Computed values

According to PBEsol+DMFT, Rb2MnI4 (space group I4/mmm) (remark: not the ground state) has a largest persistent d-electron local moment in the paramagnet of 4.834 μ_B and a largest instantaneous d-shell moment m_inst of 4.851 μ_B. At the PBEsol+DMFT level, orthorhombic MnFe₂Pb₃ (space group Cmmm, #65) shows a largest persistent d-electron local moment in the paramagnet of 3.373 μ_B and a largest instantaneous d-shell moment m_inst of 3.554 μ_B.